Simulation summary

Calculations on the (110) face of Ta₄Ru₃Al intermetallic in P4/mmm, No. 123 (t_film = 10.6 Å) with HSE yield a density of states within about 0.2 eV of the Fermi level of 0.363 states/eV per atom.
Calculations on the (101) face of Rh₂Pt₃ intermetallic in I4/mmm, No. 139 (t_film = 8.1 Å) with r²SCAN yield a density of states within about 0.2 eV of the Fermi level of 1.803 states/eV per atom.
Calculations on the (101) face of Hf₅Fe₄Cu intermetallic in P4/mmm, No. 123 (t_film = 9.1 Å) with r²SCAN yield a density of states within about 0.2 eV of the Fermi level of 0.582 states/eV per atom.
Calculations on the (001) face of zirconium chromium boride (ZrCrB) in P4/nmm, No. 129 (t_film = 13.4 Å) with HSE yield a density of states within about 0.2 eV of the Fermi level of 0.386 states/eV per atom.